DFT results

With r²SCAN, we obtain for Ba3Cu2Ga in P63/mcm (remark: the magnetic order is undecided) a net magnetic moment μ of 0.06 μB/atom.